DFT results

DFT-r2SCAN gives a dilute Cu solute in Hf3NbC3N (space group Pm-3m) a dissolution energy of copper of 2.98 eV, an enthalpy of dissolution per Cu atom at saturation of 2.98 eV, a relaxation volume of the Cu solute of -1.3 Å3 and a heat of solution at saturation minus that from the element of 0.00 eV.

DFT-HSE06 predicts that AlGaGeO5 (space group Pnma) has a volume of 10.3 Å³/atom.

DFT-r2SCAN predicts that Y26Ni5Co9Si13I25 (space group R3) (remark: the magnetic order is undecided) has a largest local moment of 0.82 μ_B, a μ_0M of 0.03 T, an absolute DOS spin polarization at E_F of 53 % and a FM stabilisation energy against the most favourable competing order of 0.0 meV per magnetic atom.

DFT-r2SCAN predicts that the Sc-Mn-Sn compound Sc3Mn18Sn19 (space group P6/mmm) has a compression modulus of 56 GPa.

DFT-r2SCAN predicts that the (10-14) surface of Mg2NdO6Sb (space group R-3) has an E_surf of 1.40 J/m².

DFT-r2SCAN predicts that the (011) surface of SrCu2Si (space group Pmmn) has an E_surf of 0.95 J/m².

DFT-r2SCAN gives the Ni-Pt-Hg compound NiPt2Hg2 (space group I4/mmm) a theoretical energy band gap of 0.00 eV.

G0W0@r²SCAN, before the exciton gives Cs2Li4NaSbTe2 (space group I4/mmm) a one-shot GW bandgap before subtracting the exciton binding energy of 2.56 eV.

DFT-HSE06 predicts that GeMgO5Sr2 (space group Ima2) has a theoretical energy band gap of 2.86 eV.

the study of adsorption in HSE06 (starting from r²SCAN's structures) gives the (001) surface of LaGa6 (space group I4/mmm) an energy of oxygen adsorption with the Heyd–Scuseria–Ernzerhof (HSE06) functional of 0.04 eV.

DFT-r2SCAN gives HfZr2P (hafnium zirconium phosphide) (space group P4_2/n) a volume of 19.4 Å³/atom.

DFT-r2SCAN gives the (111) surface of Ni2NbSn (space group Fm-3m) (no spin) a work function Φ of 4.82 eV.

band alignment in G0W0 (on r²SCAN's bands) predicts that the (100) surface of As2GeO7 (space group P2_1/c) (atoms: as cut) has an E_vac − E_VBM at the G0W0 level of 10.58 eV and an electron affinity from one-shot GW of 4.58 eV.

r²SCAN+rVV10 predicts that BC2PSi2 (space group Cmc2_1) has a net magnetic moment μ of 0.00 μ_B/atom.

DFT-r2SCAN gives Zr8Ru2N5 (zirconium ruthenium nitride) (space group P4/nmm) a volume of 14.2 Å³/atom.

a learned potential, on a structure that the potential relaxed and DFT didn't predicts that Ca3Y2Ge5 (calcium yttrium germanide) (space group Cmcm) has an equilibrium volume V_0 from ML force field relaxation only (no DFT relaxation) of 23.45 Å³/atom, a MLFF formation energy E_form of the MLFF-optimised structure without DFT re-optimisation of -0.763 eV/atom and an energy relative to competing phases from a machine-learning potential, on a geometry optimized with the potential but not with DFT of 30 meV per atom.